Simulation summary

Co₄Ni (space group C2/m, #12) by DFT-PBEsol => shortest distance between two atoms 2.436 Å
(112̄0)-oriented ordered Ga₀.₆Al₀.₄P₀.₄Sb₀.₆ surface (space group R3m, #160), d_slab = 6.2 Å by hybrid DFT (HSE06) => computed band gap 0.75 eV